Calculations on Rh substituting for Co (site 1 of 2) in RuCo4Cu9 (P-6m2) (25% Rh) with MVS yield a density of states within about 0.4 eV of the Fermi energy of 0.730 states/eV per atom, a near-EF spin polarization of -39.61 %, a net spin magnetic moment per cell of 6.588 Bohr magnetons and a largest on-site spin moment of 1.932 Bohr magnetons.